First-principles data

| Compound | Case | Method | Remark | Wall energy [mJ/m²] | DW migration barrier (whole wall, one step) [mJ/m²] |
|---|---|---|---|---|---|
| 180° DW on (31-40) in wurtzite-type CuI | an IDB* with a kink every 3½ cells, whose step moves those kinks, at +3% biaxial strain across the polar axis | LDA on r2SCAN+rVV10 geometries | not checked against measurements | 54 | 35.4 |